Computed values

| crystal | space group | case | theory | remark | result |
|---|---|---|---|---|---|
| single-layer SnSe with the SnS-type structure | - | armchair strain: +2%, zigzag axis: fixed, ions relaxed, initial structure: polar | PBEsol with spin-orbit coupling | not checked against measurements | theoretical band gap 0.6 eV |
| a-InGaZnO (In:Ga:Zn = 1:1:4) | - | In atom (bonded to 6 O at 2.11 to 2.42 Å), pristine, quenched model 1 | r²SCAN with semicore states | such values missed their lab check, which had only other elements; a learned potential made the glass; the sign means little, as η is near 1 | ¹¹⁵In quadrupolar coupling constant C_Q -254 MHz |
| amorphous In-Ga oxide (In:Ga = 3:1) | - | Ga atom (bonded to 4 O; 3.32 Å from the defect) at an O vacancy holding two H (charge +2; as one H on metal and a hydroxyl; the missing O was bonded to 1 In and 2 Ga; nearest metals Ga at 1.7 Å, Ga at 2.2 Å, In at 2.4 Å, In at 3.2 Å and Ga at 3.4 Å) | HSE06 on r²SCAN geometries | such values missed their lab check; a learned potential made the glass; includes a lasting rearrangement of the glass | nuclear quadrupole coupling constant C_Q of ⁷¹Ga 16.0 MHz |
| a-InGaZnO (In:Ga:Zn = 4:1:1) | - | H atom (of a hydroxyl; nearest O at 0.974 and 2.45 Å; its O has In at 2.20 Å (which has 6 O), Zn at 2.23 Å (4 O), In at 2.33 Å (6 O)) at interstitial H (charge +1; as a hydroxyl; nearest metals In at 2.6 Å, Zn at 2.6 Å, In at 2.7 Å, In at 2.8 Å and Ga at 3.2 Å) | LAK on r²SCAN geometries | such values missed their lab check, which had only other elements; a learned potential made the glass | C_Q (e²qQ/h) of ²H 0.281 MHz; quadrupolar asymmetry 0.01 |
| Ge | - | substitutional Br impurity (Br_Ge), q = +1 | hybrid DFT (HSE06) | rough, as its electronic state depends on the k-points; rough, as an atom is too loosely held to be harmonic | on-site IFC of Br (softest axis) 1.2 eV/Å²; middle eigenvalue of the on-site force-constant matrix of Br 1.2 eV/Å²; largest eigenvalue of the on-site force-constant matrix of Br 1.9 eV/Å² |
| gas-phase reaction GaCp3 + H2O → GaCp2(OH) + CpH | - | - | transition-state theory on PBE0-D3(BJ) | not checked against measurements; the barrier from the reactants' complex may be much higher | log10 of the reaction frequency per molecule (s⁻¹) in 100 Pa of co-reactant at 200 °C 0.7; log10 of the reaction frequency per molecule (s⁻¹) in 100 Pa of co-reactant at 300 °C 0.9; log10 of the reaction frequency per molecule (s⁻¹) in 100 Pa of co-reactant at 400 °C 1.1 |
| SnBr₂ + Br⁺ + 2e⁻ channel in the electron ionization of gas-phase SnBr₃ | - | - | B2GP-PLYP-D3(BJ)//ωB97X-D3(BJ) | not checked against measurements | thermochemical threshold Eth(0 K) 13.06 eV |
| amorphous InGaZnO₄ cooled from the melt at 270 K/ps | - | 24 Ga atoms, pristine, quenched model 5 | HSE06 on r²SCAN geometries | such values missed their lab check; a learned potential made the glass | avg. ⁷¹Ga QCC magnitude (C_Q, all sites) 19.9 MHz; average magnitude of C_Q(⁷¹Ga) for the 16 Ga atoms bonded to 4 O 19.2 MHz; average magnitude of C_Q(⁷¹Ga) for the 8 Ga atoms bonded to 5 O 21.4 MHz |
| SiF₂ adspecies on the Si termination of tetragonal MoSi₂(112) | - | - | detailed balance with unit sticking on optB88-vdW//rev-vdW-DF2 | the same calculation in rev-vdW-DF2 missed its lab check on binding energies | log10 k_des (s⁻¹) at 200 °C -0.8; log10 k_des (s⁻¹) at 300 °C 2.3; log10 k_des (s⁻¹) at 400 °C 4.4 |
| formation of SiCl₂N(C(CH₃)(NCH₃))(CH₃)* and Cl* from SiCl₃N(C(CH₃)(NCH₃))(CH₃)* on the Si-terminated (011) facet of RhSi in the MnP structure (indexed with b < a < c) | - | - | harmonic transition-state theory on rev-vdW-DF2 | this method missed its lab check on barriers; a lower, chelated state may have been missed; the saddle is mainly another motion than the bond's breaking | log10 of the forward rate constant in s⁻¹ at 200 °C 7.9; log10 of the forward rate constant in s⁻¹ at 300 °C 8.7; log10 of the forward rate constant in s⁻¹ at 400 °C 9.2 |
| SiCl₃N(C(CH₃)(NCH(CH₃)₂))(CH(CH₃)₂)* → iPr-amd* + SiCl₃* on the Co/Si-terminated CoSi(100) surface | - | iPr-amd: N,N'-diisopropylacetamidinate | RPBE//rev-vdW-DF2 | only an estimate, as no saddle converged; further bonds break past the saddle | Ea,app (from the gas-phase reactant) 2.77 eV |
| gaseous Ru(EtCp)2 | - | p = 10 Pa, p(N₂) = 100 Pa | unimolecular rate theory on PBE0-D3(BJ) | the same calculation in ωB97M-V missed its lab check on main-group rates | log k upper limit (base 10, k in s⁻¹) for total one-step unimolecular decomposition at 100 °C -26.6; log k upper limit (base 10, k in s⁻¹) for total one-step unimolecular decomposition at 200 °C -16.8; log k upper limit (base 10, k in s⁻¹) for total one-step unimolecular decomposition at 300 °C -10.4; log k upper limit (base 10, k in s⁻¹) for total one-step unimolecular decomposition at 400 °C -5.9; temperature where the upper bound to the summed rate of one-step unimolecular decomposition pathways equals 0.01 s⁻¹ 520 °C |
| gas-phase reaction InEt2(hmds) + NH3 → InEt2(NH2) + SiMe3(NHSiMe3) | - | hmds: bis(trimethylsilyl)amido | PBE0-D3(BJ) | not checked against measurements | enthalpy of reaction at 298 K 26.2 kJ mol⁻¹; ΔS_rxn at 298 K and 1 bar 45 J/(mol K) |
| Si | Fd3̄m, #227 | K on an interstitial site at the 90° Lomer dislocation, Burgers vector 1/2⟨110⟩, line along ⟨110⟩, glide plane (001), core structure: 5/7 ring, one defect per 15.4 Å of line | dielectric-dependent r²SCAN hybrid on r²SCAN geometries | the same calculation in r2SCAN missed its lab check; the crystal between the cell's cores is strongly sheared | binding energy to the dislocation in charge state +1 (positive = attractive) 3.64 eV |
| surface reaction CH₂NH_ads → CHNH_ads + H_ads on CoAl(110), Al/Co termination | - | - | rev-vdW-DF2 | - | TS C···H distance (bond cleavage) 1.53 Å; modulus of the imaginary harmonic frequency of the transition structure on a rigid slab 664 cm^-1; net adsorbate charge at the transition state from Bader analysis -1.01 e; E_ZPE(TS) − E_ZPE(IS) -0.09 eV |
| clean W(110) | - | reaction Mo(PhEt)2 → C16H19Mo* + H* (by C-H scission; Mo(PhEt)2 = bis(ethylbenzene)molybdenum) at a full inhibitor layer of ethanol (bound by EtOH → C2H5O* + ½ H2; 6.7 per nm²), less one molecule per cell,, 1.48 nm² surface unit cell | r²SCAN+rVV10 | not checked against measurements; an unconfirmed saddle; the inhibitors move aside, over an unknown barrier; the reference layer relaxed to a lower form | transition-state energy relative to the separated reactants 0.92 eV; energy barrier with respect to the adsorbed state 1.44 eV; shift of the transition-state energy by the inhibitor, inhibited less uninhibited surface, each at its best site 4.83 eV |